First-principles data

When Au2 Nb2 Ti1 [I4/mmm, no. 139] is calculated with r2SCAN-L, the DOS within ~0.2 eV of EF is 0.963 states/eV per atom.